crystal	symmetry	case	functional	remark	result
Ba2CuO3	Immm	-	r²SCAN+rVV10	-	density of states within about 0.2 eV of the Fermi level 0.113 states/eV per atom
Hf2FeIn	P4/mmm	-	WC	-	density of states within about 0.2 eV of the Fermi level 0.985 states/eV per atom
LaNiAgSi2	P4/nmm	-	r²SCAN+rVV10	-	density of states within about 0.2 eV of the Fermi level 0.326 states/eV per atom
MoCo2Al	P4/mmm	-	rev-vdW-DF2	-	density of states within about 0.2 eV of the Fermi level 0.515 states/eV per atom; mean Fermi velocity 3.675 10⁵ m/s
TiAl2	Pmmn	(010) surface, 9.4 Å film	r²SCAN+rVV10	-	density of states within about 0.2 eV of the Fermi level 0.753 states/eV per atom
Mg2PtSn	P63/mmc	-	rMS-RPBEl	-	density of states within about 0.2 eV of the Fermi level 0.210 states/eV per atom
BaCa2Mg2In2	R-3m	(11-20) slab, 10.2 Å thick layer	DFT (r2SCAN)	-	density of states within about 0.2 eV of the Fermi level 0.576 states/eV per atom
RhNi3	Pm-3m	(111) slab, 8.2 Å thick layer	vdW-DF-cx	doubtful	density of states within about 0.2 eV of the Fermi level 1.768 states/eV per atom
YSi2	-	(110) thin film, ≈8 Å thick, Y → Lu substitution at the outermost Y sites	DFT (LDA)	-	density of states within about 0.2 eV of the Fermi level 0.452 states/eV per atom
CaPtGeSi2	I4mm	(100) slab, 8.5 Å thick layer	hybrid DFT (HSE06)	doubtful	density of states within about 0.2 eV of the Fermi level 0.261 states/eV per atom
FeCo3Pt	P2_1/m	(010) slab, 7.2 Å thick layer	DFT-PBEsol	-	density of states within about 0.2 eV of the Fermi level 1.046 states/eV per atom; spin polarisation near the Fermi level -71.11 %; largest spin moment on one atom 2.953 μB
IrIn3	Pnma	(110) slab, 5.5 Å thick layer	DFT (r2SCAN)	-	density of states within about 0.2 eV of the Fermi level 0.390 states/eV per atom
La5Ag3	P4/mmm	(110) surface, 8.0 Å film	DFT (r2SCAN)	-	density of states within about 0.2 eV of the Fermi level 1.009 states/eV per atom
BaPtGa	P4/nmm	(100) slab, 6.9 Å thick layer	HSE12s	-	density of states within about 0.2 eV of the Fermi level 0.545 states/eV per atom
V2Ru2Ga	Cmcm	(010) surface, 10.6 Å film	WC	-	density of states within about 0.2 eV of the Fermi level 1.062 states/eV per atom
Ca4Ag2InGa	R-3m	(11-20) surface, 7.8 Å film	DFT (r2SCAN)	-	density of states within about 0.2 eV of the Fermi level 0.703 states/eV per atom
Sr2CaAu	Pnma	(100) surface, 11.9 Å film	r²SCAN+D3(BJ)	-	density of states within about 0.2 eV of the Fermi level 0.854 states/eV per atom
Sc4SiSe3	I4/mmm	(100) slab, 13.5 Å thick layer	DFT (r2SCAN)	-	density of states within about 0.2 eV of the Fermi level 0.458 states/eV per atom
Zr4PdAg	P4/mmm	(110) slab, 9.3 Å thick layer	hybrid DFT (HSE06)	-	density of states within about 0.2 eV of the Fermi level 0.714 states/eV per atom
RhAl3	P6_3/mmc	(11-20) slab, 6.4 Å thick layer	hybrid DFT (HSE06)	-	density of states within about 0.2 eV of the Fermi level 0.288 states/eV per atom
SrMg2PtGe	I4mm	(100) slab, 8.8 Å thick layer	hybrid DFT (HSE06)	-	density of states within about 0.2 eV of the Fermi level 0.366 states/eV per atom
V9W	P21/m	(010) surface, 4.2 Å film	DFT (r2SCAN)	-	density of states within about 0.2 eV of the Fermi level 1.577 states/eV per atom
NbPt2	I4/mmm	-	hybrid DFT (HSE06)	-	density of states within about 0.2 eV of the Fermi level 0.354 states/eV per atom; mean Fermi velocity 5.904 10⁵ m/s
RhPt3	R-3m	(11-20) slab, 5.5 Å thick layer	DFT-PBEsol	-	density of states within about 0.2 eV of the Fermi level 1.819 states/eV per atom
Y3RhIn2Al3	P-62m	(10-10) slab, 12.3 Å thick layer	r²SCAN+SOC	-	density of states within about 0.2 eV of the Fermi level 0.716 states/eV per atom
HfTiPd4Al2	P-6m2	(11-20) slab, 10.6 Å thick layer	DFT (r2SCAN)	-	density of states within about 0.2 eV of the Fermi level 0.682 states/eV per atom
InSnBi	I4mm	(100) slab, 7.2 Å thick layer	SOGGA	doubtful	density of states within about 0.2 eV of the Fermi level 0.348 states/eV per atom
ZrAuIn	P63mc	(11-20) surface, 6.9 Å film	r²SCAN+SOC	-	density of states within about 0.2 eV of the Fermi level 0.866 states/eV per atom
WSnS4	Cm	two-dimensional crystal, number of layers: 1	DFT (LDA)	-	density of states within about 0.2 eV of the Fermi level 0.372 states/eV per atom
Sc4RhGa3	-	(110) thin film, ≈9 Å thick, Ga → In substitution at the outermost Ga sites	DFT-PBEsol	-	density of states within about 0.2 eV of the Fermi level 0.786 states/eV per atom
MgCuS2	P3m1	-	DFT (r2SCAN)	-	density of states within about 0.2 eV of the Fermi level 0.630 states/eV per atom; mean Fermi velocity 2.947 10⁵ m/s
La3Co2Ge4	C2/m	(010) surface, 4.2 Å film	DFT (r2SCAN)	-	density of states within about 0.2 eV of the Fermi level 0.671 states/eV per atom